r2SCAN+rVV10 run on HgAuAsS3 [Cc] finished: field gradient Vzz (Hg) = -57.6 ×10²¹ V/m², field gradient's asymmetry (Hg) = 0.29, quadrupole coupling size (Hg) = 539 MHz, highest NQR line (Hg) = 273 MHz, field gradient Vzz (Au) = -39.7 ×10²¹ V/m², field gradient's asymmetry (Au) = 0.45
r²SCAN run on CuAu₄Zn₄ [I4/mmm, #139] finished: field gradient Vzz (Au) = -4.31 ×10²¹ V/m², field gradient's asymmetry (Au) = 0.44